First-principles data

When t-phase Hf0.5Zr0.5O2 (P42/nmc) with 6.25% Ca (cation-site basis) and 3.12% compensating O vacancies (O-site basis) (in-plane lattice fixed to the polar phase's (001) plane at +2% biaxial strain, most stable orientation of this phase, one Hf15Zr15Ca2O62 special quasirandom structure) is calculated with r2SCAN+rVV10 (remark: the tetragonal cell is distorted, and is tetragonal only on average), the mean bond length of calcium atoms is 2.373 Å.